Computed values

Compound  Space group  Case  Method  Remark  Total magnetization of the cell [Bohr magnetons]  Largest single-site spin moment (m_max) [Bohr magnetons]
Li3TaO4  Pmn21  neutral Ta vacancy, 32-atom cell  PBEsol  -  1  0.324
In3Ga4As3Sb4  Cm  neutral In-on-As antisite (next to 4 Ga), 42-atom cell  PBE  doubtful  0.351  0.024
Na₃BiO₄  P2/c, no. 13  Zr_{Bi}, 1 in 4  r2SCAN  -  1  0.397
SnSiO₄  C222₁, no. 20  V_{Sn}[0], 24-atom cell  PBE  doubtful: the cell isn't fully relaxed  0.000  0.597
MgCd₂ZnSe₄  I4̄, no. 82  V_{Cd}[0] (site 2 of 2), 32-atom cell  PBEsol+D3  doubtful: the moment doesn't fit the electron count, so bands are partly filled on this k-mesh  1.186  0.273
CrF3  R-3c  neutral Cr interstitial, 32-atom cell  PBEsol  -  30  3.086
clinopyroxene MgGeO3  C2/c  Li substituting for Mg (site 1 of 2), 25% Li  mBJ  -  1  0.478
titania  C222₁, no. 20  F_{O} (site 3 of 3), 1 in 24  r2SCAN  doubtful: the moment doesn't fit the electron count, so bands are partly filled on this k-mesh  0.515  0.108
RbCuO  I4/mmm, no. 139  N_{O}, 8.33% N  PBEsol  -  1  0.319
MgHfSi2O7  C2  Al substituting for Si, 1 in 6  PBE  -  1  0.314
InTe  P63/mmc  neutral In vacancy, 32-atom cell  PBE+D3(BJ)  doubtful: the moment doesn't fit the electron count, so bands are partly filled on this k-mesh  0.549  0.035
Y₂TaNbO₈  C2, no. 5  Ca_{Y} (site 1 of 2), 1 in 4  r2SCAN  -  0.945  0.096
zinc-blende SiGe  -  V_{Si}[0], 54-atom cell  PBEsol  doubtful  0.237  0.010
In₂AlAs₃  P3m1, no. 156  V_{As}[0] (next to 3 Al and 1 In), 24-atom cell  LDA  doubtful: the moment doesn't fit the electron count, so bands are partly filled on this k-mesh  0.686  0.124
calcium molybdate  I4₁/a, no. 88  Ta_{Mo}, 25% Ta  LDA  -  1  0.115
AsSb3STe2Se3  Cm  Ti substituting for Sb (next to 2 S, 2 Se and 1 Te), 1 in 9  r2SCAN  -  1  0.747
InGaAl2N4  P3m1  Mg substituting for Ga, 1 in 4  PBEsol  doubtful  0.191  0.074
YAlO3  R32  neutral H interstitial, 40-atom cell  PBE  -  1  0.081
BaTiO3  Amm2  P substituting for O (next to 2 Ti), 1 in 18  PBE  -  1  0.371
CaPdF6  R-3  Lu substituting for Ca, 1 in 4  PBEsol  -  1  0.212
Ga₂Al₂As₃Sb  R3m, no. 160  V_{As}[0] (next to 4 Al), 32-atom cell  PBEsol  doubtful  0.086  0.005
MgCd₃Zn₂Te₆  P3m1, no. 156  V_{Zn}[0] (site 2 of 2), 36-atom cell  PBE+D3  doubtful: the moment doesn't fit the electron count, so bands are partly filled on this k-mesh  1.555  0.286
spinel zinc gallate  -  N_{O}, 12.5% N  r2SCAN  -  1  0.455
barium hydride chloride  P4/nmm, no. 129  V_{Cl}[0], 24-atom cell  PBEsol  -  1  0.015
alpha-magnesium dichloride  R3̄m, no. 166  Se_{Cl}, under +2% of biaxial strain in the (0001) plane, 6.25% Se  PBE+D3(BJ)  -  1.003  0.474
Pt₂TlS₃  P3̄m1, no. 164  Cd_{Tl}, 1 in 6  PBE  doubtful  0.494  0.050
Al2NP  P3m1  neutral P vacancy, under -2% of biaxial strain in the (0001) plane (on the ordered crystal's own axes), 36-atom cell  r2SCAN  -  1  0.131
Sc₂GaN₃  Immm, no. 71  C_{N} (site 1 of 2), 1 in 15  PW91  doubtful  0.188  0.070
MgZn₂O₃  P3m1, no. 156  Fe_{Zn} (site 4 of 4), 8.33% Fe  PBEsol  doubtful: the moment doesn't fit the electron count, so bands are partly filled on this k-mesh  4.184  3.584
cubic zirconium diphosphate  Pa3̄, no. 205  Cl_{O} (next to 2 P), 1 in 28  PBE  -  1  0.236
Sb₄S₃SeTe₂  -  V_{Te}[0] (6-fold site) in a sheet, 20-atom cell  PBEsol+D3  doubtful  0.187  0.036
HfSnGe₂O₈  C222, no. 21  V_{Ge}[0], 36-atom cell  TPSS  -  4  0.583